Calculated properties

Calculations on B2 MgAg with DFT (r2SCAN) yield a plasma energy ħω_p of 8.6 eV, a square root of the mean-square Fermi velocity of 1.38 ×10⁶ m/s, a ħω_ln of 13 meV, a λ-weighted rms phonon frequency √⟨ω²⟩ of 18 meV, an EPC constant λ × second moment of the phonon energy ⟨ω²⟩ of 77 meV² and a median phonon energy weighted by α²F(ω)/ω of 10 meV.